{"formula": "low-cristobalite SiO2 (101) facet terminated by single silanols at 4.9/nm²", "case": "Ga atom (in CH4GaO; bonded to O and C, and to 2 O of the surface) of the adsorbed product of the step O-GaMe2* + H2O → O-GaMe(OH)* + CH4 (earlier: GaMe3 binds at O-H and loses Me as CH4), adsorption density 0.61 nm⁻²", "xc": "r²SCAN ΔSCF on r²SCAN+rVV10 geometries", "remark": "its lab check passed, but had no case like this; its calibration, in a metal, may not carry over; the product may have lower forms", "BE(Ga 2p3/2) relative to E_vac of the surface prior to adsorption (single-line experimental calibration) [eV]": 1123.65}